Calculated properties

orthorhombic ordered Sc0.5Ga0.5N [Pmc21, no. 26] by QSGW with the vertex => fundamental gap from vertex-corrected quasiparticle self-consistent GW 4.21 eV, lowest direct QP bandgap (QSGW incl. vertex correction) 4.23 eV
Ta2Ge [Pnma] by r2SCAN => computed band gap Eg 0.00 eV [measured: Ta2Ge (phase not stated): band gap 0 eV (a metal, no gap)]
HgO [P63mc] by r2SCAN => magnetic moment per atom 0.00 μB/atom
rhombohedral Ti2MnMgO6 [R3, no. 146] by derived from displacements and Berry phases for the dielectric response (r2SCAN+U) => lowest polar phonon frequency 183 1/cm
rhombohedral AgTmO2 [R-3m, no. 166] by r2SCAN => lattice thermal conductivity κa at room temperature from r2SCAN BTE calculations 12.53 W m-1 K-1, b-axis lattice thermal conductivity at room temperature from the Boltzmann transport equation with r2SCAN 12.53 W m-1 K-1, c-axis κ_lat at room temperature from first-principles Boltzmann transport (r²SCAN) 14.93 W m-1 K-1, κ-weighted median phonon MFP (r2SCAN, BTE, 300 K) 52.9 nm, isotopically pure average lattice thermal conductivity at room temperature (r2SCAN, BTE) 13.38 W m-1 K-1, four-phonon contribution to the total scattering rate of heat-carrying phonons at room temperature (BTE, r2SCAN) 25.5 %
monoclinic Sc2SrF8 [C2/m, no. 12] by r2SCAN => E_f -4.26 eV atom⁻¹
Zr2BeAs [P21/m] by r2SCAN with the coupling to phonons => Sommerfeld constant γ from r2SCAN 5.72 mJ/(mol K²)
orthorhombic Hf(CN2)2 (hafnium carbodiimide) [Pbcn, no. 60] by r2SCAN => LTC in the direction of easiest heat flow at room temperature from the phonon Boltzmann equation at the r2SCAN level 2.77 W m-1 K-1